Calculated properties

DFT (PBEsol) run on TiO₂, thin (001)-oriented layer, ca. 9 Å thick finished: conduction band minimum below the vacuum level = 4.0 eV
DFT (PBEsol) run on CaCuO₂ (P4/mmm, no. 123), Bi incorporated on the Cu sublattice (Bi_Cu), sublattice concentration 1/8 finished: substitutional energy = 0.7 eV
DFT (r2SCAN) run on V2AlC MAX phase (P63/mmc), (10-10) surface, 7.6 Å film finished: calculated bandgap = 0.0 eV [lab value: bulk V2AlC (MAX phase, P63/mmc): band gap = 0 eV (a metal, no gap)]
PET-OMat-S (machine-learned potential) run on Cr3Si-type Nb₃Al finished: polycrystalline P-wave velocity = 5.054 km/s, speed of sound (shear waves, polycrystal) = 2.031 km/s, elastic-constant Debye temperature TD = 262.8 K [lab value: longitudinal speed of sound = 5.76 km/s (polycrystal, 300 K), Debye temperature = 290 K]